Simulation summary

crystal, symmetry, experiment, functional, elastic shear modulus [GPa], Young's modulus E [GPa]
Ba3GaO, "Pm-3m, #221", -, r2SCAN, 17, 44
Ba3AgCdS3F3, "C222, #21", -, r2SCAN, 26, 67
TbNiGa4, Cmcm, -, r2SCAN, 53, 135
Ti16Cu11P16S8, "P-3m1, #164", -, r2SCAN, 45, 120
Mn3In3SnSbO12, R3, -, r²SCAN+U, 58, 155
mullite-type Bi2Fe4O9, -, -, r2SCAN, 45, 115
Al3W8N16, R-3m, -, r2SCAN, 227, 552
Ni3Sn, Pmmn, -, r2SCAN, 67, 179
Nb6Hg2Zn, "I4/mmm, #139", -, PBEsol, 51, 137
Li2Ni2Ga2Ge, "R3m, #160", -, r2SCAN, 51.9, 129
BaPt4Al4, "P4/nmm, #129", -, r2SCAN, 28, 72
CaAl2As2, P63/mmc, -, r²SCAN+rVV10, 46, 111
uvarovite (Ca3Cr2Si3O12), -, shear modulus 92 GPa (uvarovite garnet), r²SCAN+U, 96, 239
Gd2BeB2O7, "P-421m, #113", -, r2SCAN, 108, 273
Ni3GeBi, P-6m2, -, r²SCAN+rVV10, 48, 129
Sc6Hf8N15, "I4/m, #87", -, r2SCAN, 176, 425
Li10Zn8N9, "P31m, #157", -, r2SCAN, 89, 215
Zn3BN3, P63/m, -, r2SCAN, 32, 89
ZrAl2Ge, "I4/mmm, #139", -, r2SCAN, 72, 178
SiB2O5, "P212121, #19", -, r2SCAN, 116, 280
Cu2NiSi, "I-4m2, #119", -, r2SCAN, 51, 141
GeTaMoO6, "P42nm, #102", -, r²SCAN+U+rVV10, 104, 274
TlAl3Mo3O11, "P63mc, #186", -, r2SCAN, 112, 280
Ba4Mn4SiO3(PO4)(P2O7)3, "P1, #1", -, r²SCAN+U, 29, 74
Ti3C2As, "P-3m1, #164", -, r2SCAN, 100, 257
CdSiP2, "P41212, #92", -, r²SCAN+rVV10, 22, 59
Pt2In3Pb, "Pn-3m, #224", -, PBEsol, 28, 75
Lu6Mg3O2N2Se6F2, "P-1, #2", -, r²SCAN+rVV10, 57, 143
BaGeO3, "P212121, #19", -, r2SCAN, 26, 68
La2GaSe, "Cmcm, #63", -, PBEsol, 31, 79
Co7NiGe16, "Fm-3m, #225", -, r2SCAN, 43, 118
Lu2C, "Fd-3m, #227", -, r²SCAN+D4, 52, 128